Simulation summary

zinc-blende InP (F-43m), Mg on In's site next to P on In's site, charge +1, Cs symmetry, local vibrational mode: the 2nd highest of 12 found about its light atoms
functional: r²SCAN
remark: further local modes may be missing
angle of the motion from a ⟨100⟩ direction (for the defect's P): 24 degrees